* wurtzite-stannite Cu2CdSiSe4, +3% strain along [010], no Poisson relaxation: TM theoretical band gap 0.49 eV